Crystal, Space group, Theory, Result
double perovskite Cs₂CuInBr₆, -, HSE06, calculated energy gap 0.46 eV
KNbO2, Cm, r2SCAN+rVV10, cell volume per atom 13.0 Å³/atom
ordered Ba₀.₅Sr₀.₅S, No. 166, r2SCAN, cell volume per atom 30.3 Å³/atom
Na₂NiC₂, No. 164, r2SCAN, cell volume per atom 16.7 Å³/atom